Simulation summary

* Zr3Ag3In2 (space group Pmm2): LDA calculated Eg 0.0 eV